Computed values

r2SCAN gives the Er-Mn-Co compound Er₃Mn₂Co₇ (No. 166) a theoretical density of 9.60 g cm⁻³, an energy relative to competing phases of 10 meV/atom and a DOS(E_F) of 0.61 per eV per atom.